## CuSiAsTe in #160
RPBE results
ΔE_ads(CO) at the RPBE level: -0.55 eV

## MgHg4Te5 in I-4, start: HSE06
G0W0 from HSE06 results
lowest direct QP gap from one-shot GW starting from HSE06: 0.77 eV
minimum direct gap minus fundamental gap (G0W0 on HSE06): 0.00 eV